Computed values

Q: What does DFT (r2SCAN) give for rock-salt potassium hydride?
A: The magnetic moment per atom is 0.00 Bohr magnetons per atom.

Q: What does DFT (r2SCAN) give for AuGa4 [Ccce]?
A: The magnetic moment per atom is 0.00 Bohr magnetons per atom.